Computed values

crystal, space group, functional, remark, alloy formation enthalpy from the C2/c parent compounds SrBiF5 and CaBiF5 [meV atom⁻¹]
ordered Sr0.5Ca0.5BiF5, "C2, No. 5", r²SCAN, doubtful: the cell and its end members may not have kept one structure, 2.224